First-principles data

Formula & System & Method & Remark & Shortest bond length Sc-C [Å] & Longest bond length Sc-C [Å] & Bond length Sc-O (to the surface) [Å] & Height above the adsorbate-free surface's top heavy atom [Å] \\
\hline
α-cristobalite SiO2(101) with 4.9 single silanols per nm² & Sc atom (bonded to 11 C, and to O of the surface) of intact adsorbed Sc(MeCp)3, coverage 0.61 per nm² & r2SCAN+rVV10 & partly dissociated, with a bond stretched by over 18% & 2.44 & 2.55 & 2.34 & 2.2 \\